DFT results

When the reaction MoCl5 → MoCl4* + Cl* at a full inhibitor layer of pyridine (bound by pyridine → C5H4N* + ½ H2; 4.6 per nm²), less one molecule per cell, on clean Mo(110) (in-plane cell area 1.54 nm², pressure of the gas 10 Pa) is calculated with transition-state theory on r2SCAN+rVV10 (remark: not checked against measurements; an upper limit; the adsorbed precursor is ionized, so this holds only at about one per cell; with estimated vibrations), the log10 of the net rate per site in s⁻¹, ignoring competing reactions (250 °C) is 4.1, the log10 of the net rate per site in s⁻¹, ignoring competing reactions (400 °C) is 4.1 and the log10 of the net rate per site in s⁻¹, ignoring competing reactions (550 °C) is 4.0. We ran transition-state theory on ωB97M-V//r2SCAN+rVV10 on the reaction O-H* + Ru(dmbd)(CO)3 → O-Ru(CO)3(dmbd·H)* (Ru(dmbd)(CO)3 = tricarbonyl(2,3-dimethylbutadiene)ruthenium) at a full inhibitor layer of trimethoxy(propyl)silane (bound by Si(nPr)(OMe)3 + H* → SiC5H13O2* + CH4O; 2.8 per nm²), less one molecule per cell, on a-SiO2 (4.1 OH/nm²) (in-plane cell area 1.45 nm², pressure of the gas 10 Pa) (remark: not checked against measurements; an unconfirmed saddle; one patch of a glass that a learned potential made; the product can fall back, so it assumes a further step that takes 1 s; the slab has a lower form; with estimated vibrations) and found that its log10 of the net rate per site in s⁻¹, ignoring competing reactions (150 °C) is -19.1, its log10 of the net rate per site in s⁻¹, ignoring competing reactions (250 °C) is -18.6 and its log10 of the net rate per site in s⁻¹, ignoring competing reactions (350 °C) is -18.2. We ran transition-state theory on r2SCAN+rVV10 on the reaction [C4H8O3P]H* + RuO4 → [C4H8O3P]ORuO2(OH)* at a full inhibitor layer of butylphosphonic acid (bound by BuPO3H2 → PC4H10O3* + ½ H2; 5.7 per nm²) on bare Ru(0001) (1.57 nm² cell, gas at 10 Pa) (remark: not checked against measurements; each molecule is taken to wait as the bound ion; the adsorbed precursor is ionized, so this holds only at about one per cell; the reference layer relaxed to a lower form; with estimated vibrations) and found that its log10 of the net rate per site in s⁻¹, ignoring competing reactions (150 °C) is -4.2, its log10 of the net rate per site in s⁻¹, ignoring competing reactions (250 °C) is -2.5 and its log10 of the net rate per site in s⁻¹, ignoring competing reactions (350 °C) is -2.0. We ran transition-state theory on HSE06-D3(BJ)//r2SCAN+rVV10 on the reaction O-H* + Hf(NEtMe)4 → O-Hf(NEtMe)3* + HNEtMe (Hf(NEtMe)4 = tetrakis(ethylmethylamido)hafnium) at a full inhibitor layer of aniline (bound by aniline + OH* → C6H6N* + H2O; 4.2 per nm²) on a-HfO2 (6.7 OH/nm²) (in-plane cell area 1.19 nm², pressure of the gas 10 Pa) (remark: not checked against measurements; a surface atom is drawn up, over an unknown barrier; an unconfirmed saddle; crowded by its periodic images; one patch of a glass that a learned potential made; with estimated vibrations) and found that its log10 of the net rate per site in s⁻¹, ignoring competing reactions (150 °C) is -26.1, its log10 of the net rate per site in s⁻¹, ignoring competing reactions (250 °C) is -22.5 and its log10 of the net rate per site in s⁻¹, ignoring competing reactions (350 °C) is -20.0. We ran transition-state theory on r2SCAN+rVV10 on the reaction O-H* + MoOCl4 → O-MoCl4(OH)* on TiN(111), with a full layer of O in the places of the next N, and H on one O in three (0.93 nm² cell, gas at 10 Pa) (remark: this method missed its lab check on sticking probabilities; includes a rearrangement of the surface; the product can fall back, so it assumes a further step that takes 1 s) and found that its log10 of the net rate per site in s⁻¹, ignoring competing reactions (150 °C) is -2.4, its log10 of the net rate per site in s⁻¹, ignoring competing reactions (250 °C) is -1.8, its log10 of the net rate per site in s⁻¹, ignoring competing reactions (350 °C) is -1.4 and its log10 of the net rate per site in s⁻¹, ignoring competing reactions (450 °C) is -1.8. When the reaction N-H* + WOCl4 → N-WOCl3* + HCl on amorphous Si3N4 with surface densities of 4.3 NH2 and 4.3 NH per nm² (in-plane cell area 1.16 nm², pressure of the gas 10 Pa) is calculated with transition-state theory on rev-vdW-DF2//r2SCAN+rVV10 (remark: this method missed its lab check on sticking probabilities; includes a surface proton's move; its edge-sharing tetrahedra may be unusually reactive; one patch of a glass that a learned potential made; the saddle may be that of another motion; the slab has a lower form), the log10 of the net rate per site in s⁻¹, ignoring competing reactions (150 °C) is 0.6, the log10 of the net rate per site in s⁻¹, ignoring competing reactions (250 °C) is 3.4, the log10 of the net rate per site in s⁻¹, ignoring competing reactions (350 °C) is 4.0 and the log10 of the net rate per site in s⁻¹, ignoring competing reactions (450 °C) is 3.8. When the reaction [C5H13O2Si]* + Ru(tmm)(CO)3 → [C5H13O2Si]Ru(tmm)(CO)2* + CO (Ru(tmm)(CO)3 = tricarbonyl(trimethylenemethane)ruthenium) at a full inhibitor layer of trimethoxy(propyl)silane (bound by Si(nPr)(OMe)3 + H* → SiC5H13O2* + CH4O; 2.3 per nm²), less one molecule per cell, on hydroxylated monoclinic ZrO2(-111), with 4.5 bridging OH per nm² (1.33 nm² cell, gas at 10 Pa) is calculated with transition-state theory on HSE06-D3(BJ)//r2SCAN+rVV10 (remark: not checked against measurements; from a constrained structure, not a true saddle; the final products' energy is unknown; with estimated vibrations), the log10 of the net rate per site in s⁻¹, ignoring competing reactions (150 °C) is -32.2, the log10 of the net rate per site in s⁻¹, ignoring competing reactions (250 °C) is -25.4 and the log10 of the net rate per site in s⁻¹, ignoring competing reactions (350 °C) is -21.2. We ran transition-state theory on rev-vdW-DF2//r2SCAN+rVV10 on the reaction Hf(NMe2)4 → Hf(NMe2)3* + NMe2* (Hf(NMe2)4 = tetrakis(dimethylamido)hafnium) at a full inhibitor layer of butyl(dimethylamino)dimethylsilane (bound by SiMe2(nBu)(NMe2) → SiC8H20N* + ½ H2; 2.0 per nm²), less one molecule per cell, on bare W(110) (1.48 nm² cell, gas at 10 Pa) (remark: not checked against measurements; from a constrained structure, not a true saddle; the product can fall back, so it assumes a further step that takes 1 s; the top may be a constrained point on the way into the layer; with estimated vibrations) and found that its log10 of the net rate per site in s⁻¹, ignoring competing reactions (150 °C) is -4.0, its log10 of the net rate per site in s⁻¹, ignoring competing reactions (250 °C) is -6.7 and its log10 of the net rate per site in s⁻¹, ignoring competing reactions (350 °C) is -8.8. We ran transition-state theory on optB88-vdW//r2SCAN+rVV10 on the reaction HfCpCl3 → Hf(C5H5)Cl2* + Cl* (opening one of the surface's Si-Si bonds; HfCpCl3 = trichloro(cyclopentadienyl)hafnium) on Si(100)-(2×1), with one H on each dimer atom (1.18 nm² cell, gas at 10 Pa) (remark: r2SCAN+rVV10 missed its lab check on sticking probabilities; the product can fall back, so it assumes a further step that takes 1 s; with estimated vibrations) and found that its log10 of the net rate per site in s⁻¹, ignoring competing reactions (150 °C) is -19.1, its log10 of the net rate per site in s⁻¹, ignoring competing reactions (250 °C) is -18.3, its log10 of the net rate per site in s⁻¹, ignoring competing reactions (350 °C) is -17.7 and its log10 of the net rate per site in s⁻¹, ignoring competing reactions (450 °C) is -17.3. When the reaction O-H* + MoO2Cl2 → O-MoO2Cl* + HCl at a full inhibitor layer of 1,3-diisopropylimidazol-2-ylidene (bound by IiPr → IiPr*; 0.9 per nm²) on a-Al2O3 (7.2 OH/nm²) (in-plane cell area 1.11 nm², pressure of the gas 10 Pa) is calculated with transition-state theory on r2SCAN+rVV10 (remark: not checked against measurements; one patch of a glass that a learned potential made; the slab has a lower form; with estimated vibrations), the log10 of the net rate per site in s⁻¹, ignoring competing reactions (250 °C) is 4.2, the log10 of the net rate per site in s⁻¹, ignoring competing reactions (400 °C) is 4.2 and the log10 of the net rate per site in s⁻¹, ignoring competing reactions (550 °C) is 4.1. When the reaction Hf(NMe2)4 → Hf(NMe2)3* + NMe2* (Hf(NMe2)4 = tetrakis(dimethylamido)hafnium) at a full inhibitor layer of (dimethylamino)trimethylsilane (bound by SiMe3(NMe2) → SiC5H14N* + ½ H2; 2.0 per nm²), less one molecule per cell, on clean Co(0001) (in-plane cell area 1.47 nm², pressure of the gas 10 Pa) is calculated with transition-state theory on rev-vdW-DF2//r2SCAN+rVV10 (remark: not checked against measurements; an unconfirmed saddle; the inhibitors move aside, over an unknown barrier; the product can fall back, so it assumes a further step that takes 1 s; with estimated vibrations), the log10 of the net rate per site in s⁻¹, ignoring competing reactions (150 °C) is -1.1, the log10 of the net rate per site in s⁻¹, ignoring competing reactions (250 °C) is -4.4 and the log10 of the net rate per site in s⁻¹, ignoring competing reactions (350 °C) is -6.6. We ran transition-state theory on r2SCAN+rVV10 on the reaction C2H3O2* → C2H3O* + O* at a full inhibitor layer of acetic acid (bound by AcOH → C2H3O2* + H*; 3.2 per nm²) on bare C54-TiSi2(001) (1.57 nm² cell) (remark: this method missed its lab check on layers' densities and losses; faster ways of decomposing weren't searched; no saddle was found; the product can fall back, so it assumes a further step that takes 1 s; the products may lie far above their lowest places; the slab has a lower form) and found that its log10 of the net rate per site in s⁻¹, ignoring competing reactions (150 °C) is -1.7, its log10 of the net rate per site in s⁻¹, ignoring competing reactions (250 °C) is -1.4, its log10 of the net rate per site in s⁻¹, ignoring competing reactions (350 °C) is -1.1 and its log10 of the net rate per site in s⁻¹, ignoring competing reactions (450 °C) is -1.0. We ran transition-state theory on ωB97M-V//r2SCAN+rVV10 on the reaction O-H* + Ru(dmbd)(CO)3 → O-Ru(CO)3(dmbd·H)* (Ru(dmbd)(CO)3 = tricarbonyl(2,3-dimethylbutadiene)ruthenium) on amorphous Ta2O5 with 4.7 OH per nm² (1.27 nm² cell, gas at 10 Pa) (remark: r2SCAN+rVV10 missed its lab check on sticking probabilities; a lower path may exist; one patch of a glass that a learned potential made; the product can fall back, so it assumes a further step that takes 1 s; the slab has a lower form) and found that its log10 of the net rate per site in s⁻¹, ignoring competing reactions (150 °C) is -1.6, its log10 of the net rate per site in s⁻¹, ignoring competing reactions (250 °C) is -4.2, its log10 of the net rate per site in s⁻¹, ignoring competing reactions (350 °C) is -5.9 and its log10 of the net rate per site in s⁻¹, ignoring competing reactions (450 °C) is -7.2. We ran transition-state theory on HSE06-D3(BJ)//r2SCAN+rVV10 on the reaction MoO2Cl* + H2 → MoHOCl(OH)* on amorphous TiO2 with 4.1 OH per nm², carrying the product of O-H* + MoO2Cl2 → O-MoO2Cl* + HCl (in-plane cell area 1.46 nm², pressure of the gas 10 Pa) (remark: not checked against measurements; one patch of a glass that a learned potential made; the precursor's own reaction is doubtful; the product can fall back, so it assumes a further step that takes 1 s; with estimated vibrations) and found that its log10 of the net rate per site in s⁻¹, ignoring competing reactions (150 °C) is -17.0, its log10 of the net rate per site in s⁻¹, ignoring competing reactions (250 °C) is -13.4, its log10 of the net rate per site in s⁻¹, ignoring competing reactions (350 °C) is -12.6 and its log10 of the net rate per site in s⁻¹, ignoring competing reactions (450 °C) is -12.5. When the reaction MoO2Cl2 → MoO2Cl* + Cl* at a full inhibitor layer of trimethoxy(propyl)silane (bound by Si(nPr)(OMe)3 → SiC6H15O3* + ½ H2; 1.8 per nm²) on clean Pt(111) (in-plane cell area 1.67 nm², pressure of the gas 10 Pa) is calculated with transition-state theory on optB88-vdW//r2SCAN+rVV10 (remark: not checked against measurements; from a constrained structure, not a true saddle; the product can fall back, so it assumes a further step that takes 1 s; the top may be a constrained point on the way into the layer; with estimated vibrations), the log10 of the net rate per site in s⁻¹, ignoring competing reactions (250 °C) is -4.1, the log10 of the net rate per site in s⁻¹, ignoring competing reactions (400 °C) is -6.1 and the log10 of the net rate per site in s⁻¹, ignoring competing reactions (550 °C) is -7.3. We ran transition-state theory on rev-vdW-DF2//r2SCAN+rVV10 on the reaction [C4H9S]* + MoO2Cl2 → Cl* + [C4H9S]MoO2Cl at a full inhibitor layer of butanethiol (bound by BuSH → C4H9S* + ½ H2; 6.1 per nm²) on clean Cu(111) (in-plane cell area 1.48 nm², pressure of the gas 10 Pa) (remark: not checked against measurements; a lower path may exist; from a constrained structure, not a true saddle; with estimated vibrations) and found that its log10 of the net rate per site in s⁻¹, ignoring competing reactions (250 °C) is -18.5, its log10 of the net rate per site in s⁻¹, ignoring competing reactions (400 °C) is -14.4 and its log10 of the net rate per site in s⁻¹, ignoring competing reactions (550 °C) is -11.8. When the reaction Ru(tmm)(CO)3 → Ru(tmm)(CO)2* + CO (Ru(tmm)(CO)3 = tricarbonyl(trimethylenemethane)ruthenium) at a full inhibitor layer of (dimethylamino)trimethylsilane (bound by SiMe3(NMe2) + H* → SiC3H9* + C2H7N; 2.7 per nm²), less one molecule per cell, on amorphous MoO3 with 4.1 OH per nm² (a model of molybdenum's native oxide) (1.46 nm² cell, gas at 10 Pa) is calculated with transition-state theory on rev-vdW-DF2//r2SCAN+rVV10 (remark: not checked against measurements; a structure isn't fully relaxed; from a constrained structure, not a true saddle; one patch of a glass that a learned potential made; with estimated vibrations), the log10 of the net rate per site in s⁻¹, ignoring competing reactions (150 °C) is -14.4, the log10 of the net rate per site in s⁻¹, ignoring competing reactions (250 °C) is -11.7 and the log10 of the net rate per site in s⁻¹, ignoring competing reactions (350 °C) is -9.8.